Computed values

We ran r²SCAN+rVV10 on H/W(110) with 28.3 H atoms nm⁻² adsorbed on the originally clean surface (lateral cell area of 0.85 nm²) (remark: from a provisional projection) and found that its ⟨ICOHP⟩ of H–W bonds, added H bound to 2 W is -2.07 eV and its average H–W ICOBI of added H atoms coordinated to 2 W is 0.29.